Computed values

[r2SCAN meta-GGA] orthorhombic LaMgCu (Pmma, #51): electrons per atom (filled shells, La 5d) = 2.6, band centre from the Fermi level (filled shells, La 5d) = -1.64 eV, electrons per atom (filled shells, La 4f) = 0.1, band centre from the Fermi level (filled shells, La 4f) = -1.22 eV, electrons per atom (filled shells, Cu 3d) = 9.7, band centre from the Fermi level (filled shells, Cu 3d) = -3.21 eV
[r2SCAN meta-GGA] monoclinic Ba2Pd6GaBi (C2/m, #12): electrons per atom (filled shells, Ba 5p) = 6.0, band centre from the Fermi level (filled shells, Ba 5p) = -13.61 eV, electrons per atom (filled shells, Pd 4d) = 9.5, band centre from the Fermi level (filled shells, Pd 4d) = -2.67 eV, electrons per atom (filled shells, Ga 4s) = 1.3, band centre from the Fermi level (filled shells, Ga 4s) = -6.82 eV
[r²SCAN+U] hexagonal LaW9O28 (P6mm, #183): electrons per atom (filled shells, O 2p) = 4.8, band centre from the Fermi level (filled shells, O 2p) = -5.26 eV
[r²SCAN+rVV10] Sr8ON4 (F-43m): electrons per atom (filled shells, O 2p) = 5.4, band centre from the valence band top (filled shells, O 2p) = -3.12 eV, electrons per atom (filled shells, N 2p) = 4.8, band centre from the valence band top (filled shells, N 2p) = -1.49 eV
[r²SCAN+U] monoclinic Li2SrNpF8 (C2, #5): electrons per atom (filled shells, Np 6d) = 1.1, band centre from the valence band top (filled shells, Np 6d) = -4.32 eV, electrons per atom (filled shells, Np 5f) = 3.5, band centre from the valence band top (filled shells, Np 5f) = -0.81 eV, electrons per atom (filled shells, F 2p) = 5.6, band centre from the valence band top (filled shells, F 2p) = -3.25 eV
[r2SCAN meta-GGA] monoclinic Sc5HfC4 (C2/m, #12): electrons per atom (filled shells, Sc 3d) = 1.7, electrons per atom (filled shells, Hf 5d) = 2.7, electrons per atom (filled shells, C 2p) = 3.5, band centre from the Fermi level (filled shells, C 2p) = -2.16 eV
[r2SCAN meta-GGA] monoclinic Mg2Ir2Sn (C2/c, #15): electrons per atom (filled shells, Ir 5d) = 8.4, band centre from the Fermi level (filled shells, Ir 5d) = -2.58 eV, electrons per atom (filled shells, Sn 5s) = 1.5, band centre from the Fermi level (filled shells, Sn 5s) = -8.06 eV, electrons per atom (filled shells, Sn 5p) = 3.1, band centre from the Fermi level (filled shells, Sn 5p) = -3.82 eV
[r²SCAN+rVV10] MnVTe4 (P2/m): electrons per atom (filled shells, Mn 3d) = 5.5, band centre from the Fermi level (filled shells, Mn 3d) = -3.24 eV, electrons per atom (filled shells, V 3d) = 3.8, band centre from the Fermi level (filled shells, V 3d) = -1.56 eV, electrons per atom (filled shells, Te 5s) = 1.9, band centre from the Fermi level (filled shells, Te 5s) = -11.11 eV